AlB2N2P (space group P3m1), -1% biaxial strain in the (0001) plane by DFT (LDA) -> strain energy 3.119 meV atom⁻¹, average in-plane stress (tensile positive) -4.676 GPa
potassium lithium telluride (KLiTe) (space group P4/nmm), uniaxial [001] strain of +1% by PET-OMat-S (machine-learned potential) -> strain energy 0.229 meV atom⁻¹, σ (uniaxial, tension positive) 0.233 GPa
tin germanide (SnGe) (space group F-43m), +0.8% equibiaxial strain in (001) by GFN1-xTB (tight binding) -> strain energy 0.806 meV atom⁻¹, average in-plane stress (tensile positive) 0.543 GPa
zinc-blende GaAs (space group F-43m), +0.75% shear strain between [110] and [001] by PBE+D3 -> strain energy 0.232 meV atom⁻¹, shearing stress (τ) 0.420 GPa
ScGaN2 (space group P3m1), +2% biaxial strain in the (0001) plane by MACE-MPA-0 (machine-learned potential) -> strain energy 5.409 meV atom⁻¹, average in-plane stress (tensile positive) 3.195 GPa
zinc-blende BP (space group F-43m), -0.5% uniaxial strain along [110] by PET-MAD-S 1.6 (machine-learned potential) -> strain energy 0.313 meV atom⁻¹, σ (uniaxial, tension positive) -1.803 GPa
cadmium telluride (CdTe), ε = +2.4% along [110], all other strain components zero by PBEsol+D3 -> strain energy 3.825 meV atom⁻¹, σ (uniaxial, tension positive) 1.559 GPa
rock salt NbC, -0.8% equibiaxial strain in (001) by PET-OMat-S (machine-learned potential) -> strain energy 3.010 meV atom⁻¹, average in-plane stress (tensile positive) -5.431 GPa